Computed values

- ordered Ga$_{0.25}$Al$_{0.75}$P [Cm]: r²SCAN+rVV10 net magnetic moment 0.00 μB per atom
- FeCoB$_2$ [Pmn2$_1$]: r2SCAN density 7.23 g/cm³, energy above competing phases 34 meV/atom, cohesive energy 5.69 eV/atom, states at Fermi level 0.46 per eV per atom
- ordered Ta$_{0.25}$Nb$_{0.75}$C [Pm-3m]: r2SCAN volume 11.2 Å³ per atom
- CsLaZnTe$_3$ [Cmcm]: r2SCAN formation energy -1.38 eV per atom
- Bi$_7$Te [Pnnm], non-spin-polarized: r²SCAN+rVV10 volume 35.0 Å³ per atom
- Ba$_9$Bi$_4$C$_6$H$_6$Te$_4$I$_5$F$_{17}$ [P3]: r²SCAN with spin-orbit coupling spin splitting at the valence edge in r2SCAN 0.000 meV, linear coefficient of the valence edge's spin splitting in r2SCAN 0.00 eV Å, share of Rashba's pattern in the valence edge's spins in r2SCAN 0.00 %, spin splitting at the conduction edge in r2SCAN 243 meV, linear coefficient of the conduction edge's spin splitting in r2SCAN 2.38 eV Å
- CsKAs [P4/mbm], (110) surface: r²SCAN+rVV10 work function 1.91 eV
- hafnium dioxide [P2$_1$/c], temperature: 300, grain: 20: Boltzmann equation in PET-MAD, on a structure that the potential relaxed and DFT didn't mean lattice thermal conductivity in grains of 20 nm at 300 K by the Boltzmann equation in a learned potential 5.41 W/(m K)
- CsNi2P2 [C2/m]: r2SCAN spin polarisation of the current, negative for the minority spin 0.00 %, lowest plasma frequency of any direction 0.96 eV, highest plasma frequency of any direction 4.34 eV, resistivity times mean free path 26.8 10⁻¹⁶ Ω m², resistivity times mean free path, along the best axis 15.1 10⁻¹⁶ Ω m², resistivity times mean free path, along the worst axis 266.4 10⁻¹⁶ Ω m²
- beryllium arsenide [I-42d], temperature: 300, bands: hse06, carriers: electrons, doping: 19: strained cells' levels (r²SCAN, without spin-orbit coupling) electrons' deformation potential 3.5 eV
- Hf3OS5 [P21/m]: r²SCAN+rVV10 theoretical least direct gap 1.62 eV
- MgHf$_3$S$_6$ [C2/m]: r²SCAN+rVV10 spin polarisation of the current, negative for the minority spin 0.00 %, root-mean-square Fermi velocity 5.16 10⁵ m/s, lowest plasma frequency of any direction 2.70 eV, resistivity times mean free path 21.6 10⁻¹⁶ Ω m², resistivity times mean free path, along the best axis 16.4 10⁻¹⁶ Ω m², resistivity times mean free path, along the worst axis 35.1 10⁻¹⁶ Ω m²